First-principles data

Formula & Symmetry & Case & Theory & Remark & Result \\
\hline
AgH$_{3}$Hg & Pm$\bar{3}$m & - & DFT (PBE) & - & density of states within about 0.2 eV of the Fermi energy 0.195 states/eV per atom \\
silver gallium disulfide & P3m1 & - & PBE+D3(BJ) & - & density of states within about 0.2 eV of the Fermi energy 0.691 states/eV per atom \\
3R β-indium sesquiselenide & - & - & r2SCAN+rVV10 & doubtful & density of states within about 0.2 eV of the Fermi energy 0.054 states/eV per atom \\
rock-salt ZnTe & Fm-3m & - & r2SCAN meta-GGA & - & density of states within about 0.2 eV of the Fermi energy 0.432 states/eV per atom; Fermi velocity averaged over the Fermi surface 6.210 10⁵ m/s \\
ordered Hf$_{0.75}$Ti$_{0.25}$N & R$\bar{3}$m & +2% (0001) biaxial strain & DFT (PBE) & - & density of states within about 0.2 eV of the Fermi energy 0.323 states/eV per atom \\
gallium monosulfide & Fm$\bar{3}$m & - & r2SCAN+rVV10 & - & density of states within about 0.2 eV of the Fermi energy 0.398 states/eV per atom; Fermi velocity averaged over the Fermi surface 8.920 10⁵ m/s; total energy with respect to the P63/mmc structure 317.1 meV/atom \\
Au$_{2}$NiPd$_{2}$Pt$_{3}$ & Fmm2 & biaxially strained by +2.25% in the (010) plane, cell otherwise fixed & DFT (PBE) & - & density of states within about 0.2 eV of the Fermi energy 1.406 states/eV per atom; spin polarization near the Fermi level -45.33 %; maximum local spin moment 0.883 μ_B; mean in-plane stress (negative in compression) 8.424 GPa \\
Ge$_{2}$Lu & Cmmm & - & r2SCAN meta-GGA & - & density of states within about 0.2 eV of the Fermi energy 0.340 states/eV per atom \\
CoMo$_{2}$ & Fm$\bar{3}$m & - & DFT (PBE) & - & density of states within about 0.2 eV of the Fermi energy 1.275 states/eV per atom \\
ordered PtGe$_{0.5}$Si$_{0.5}$ & P2$_{1}$ & - & DFT-LDA & - & density of states within about 0.2 eV of the Fermi energy 0.231 states/eV per atom \\
BrNbSb & P$\bar{6}$m2 & -0.5% (0001) biaxial strain & rev-vdW-DF2 & - & density of states within about 0.2 eV of the Fermi energy 0.691 states/eV per atom; strain energy E$_{s}$ 0.599 meV/atom; mean in-plane stress (negative in compression) -0.685 GPa \\
ReSTe & P$\bar{6}$m2 & - & vdW-DF-C09 & - & density of states within about 0.2 eV of the Fermi energy 0.842 states/eV per atom \\
CsAgF3 perovskite & I4/mcm & +2.25% uniaxial strain along [110] & DFT (PBE) & - & density of states within about 0.2 eV of the Fermi energy 0.205 states/eV per atom; strain energy E$_{s}$ -0.138 meV/atom; uniaxial tensile stress (negative in compression) 0.173 GPa \\
CrMoN2 & R-3m & - & LAK & not the ground state & density of states within about 0.2 eV of the Fermi energy 0.411 states/eV per atom; Fermi velocity averaged over the Fermi surface 4.924 10⁵ m/s; spin polarization near the Fermi level 26.40 %; maximum local spin moment 2.778 μ_B \\
columbium carbide & Fm$\bar{3}$m & lattice parameters set to HfC values & DFT (PBE) & - & density of states within about 0.2 eV of the Fermi energy 0.426 states/eV per atom; Fermi velocity averaged over the Fermi surface 7.236 10⁵ m/s \\
fluorite-type cobalt disilicide & - & uniaxial [111] strain of -3% & PW91 & - & density of states within about 0.2 eV of the Fermi energy 0.354 states/eV per atom; Fermi velocity averaged over the Fermi surface 7.176 10⁵ m/s; uniaxial tensile stress (negative in compression) -7.633 GPa \\
HfSe$_{4}$Ta & P2/m & -2.4% (100) biaxial strain & LAK & - & density of states within about 0.2 eV of the Fermi energy 0.295 states/eV per atom \\
HfZr2TaMo2 & Imm2 & -3% biaxial strain in the (001) plane & DFT (PBEsol) & - & density of states within about 0.2 eV of the Fermi energy 1.020 states/eV per atom; strain energy E$_{s}$ 22.53 meV/atom; mean in-plane stress (negative in compression) -6.589 GPa \\
NbS2 & - & sheet & DFT (PBE) & - & density of states within about 0.2 eV of the Fermi energy 0.590 states/eV per atom \\
BC8 germanium & - & -1% (111) biaxial strain & rev-vdW-DF2 & - & density of states within about 0.2 eV of the Fermi energy 0.209 states/eV per atom; strain energy E$_{s}$ 1.587 meV/atom; mean in-plane stress (negative in compression) -1.146 GPa \\
FeCo2Ni & P4/mmm & +2% uniaxial strain along [100] & DFT-LDA & doubtful & density of states within about 0.2 eV of the Fermi energy 1.078 states/eV per atom \\
CGe$_{3}$ & P3m1 & uniaxial [11$\bar{2}$0] strain of -0.8% & DFT (PBEsol) & - & density of states within about 0.2 eV of the Fermi energy 0.167 states/eV per atom; strain energy E$_{s}$ 0.439 meV/atom; uniaxial tensile stress (negative in compression) -0.875 GPa \\
B2 CaCd & - & - & LAK & - & density of states within about 0.2 eV of the Fermi energy 0.615 states/eV per atom \\
CoS$_{3}$Sn & R3c & AFM, alternating (0001) planes & DFT (PBE) & - & density of states within about 0.2 eV of the Fermi energy 0.539 states/eV per atom; maximum local spin moment 0.000 μ_B; energy relative to the ferromagnetically initialized state 43.08 meV per Co atom \\